Crystal; Case; Method; Remark; Result
Hf on W's site in amorphous WN; mean over sites; r²SCAN; "not checked against measurements; a learned potential made the glass; sites were chosen for an easy hop of the host's atom"; "binding energy to a neighbouring W vacancy (positive if they attract) -0.04 eV; barrier to hop into a neighbouring W vacancy 0.67 eV; activation energy of the vacancy hop relative to W's own (barrier difference less binding) -0.50 eV"
Co/Si-terminated CoSi(100) slab with Zn substituted for one of its top-layer Si atoms; -; rev-vdW-DF2; "this method missed its lab check on pure metals; the clean slab may be magnetic"; substitution energy (Zn taken from solid Zn, Si returned to solid Si) 0.93 eV
cyclo[CH₂CH₂CHCHCH]* decomposition to adsorbed cyclopentadiene and adsorbed atomic hydrogen on Si-terminated TaSi₂(101̄2); -; rev-vdW-DF2; -; "C-H distance in the transition state (breaking bond) 1.64 Å; magnitude of the transition state's imaginary frequency (rigid slab) 928 cm-1; net Bader charge on the adsorbate in the transition state -0.75 e; zero-point correction to the forward barrier -0.15 eV"
pseudomorphic Ti film on Ru(0001); -; r2SCAN+rVV10; -; biaxial misfit strain (positive if stretched) (against its own hcp (0001)) -7.9 %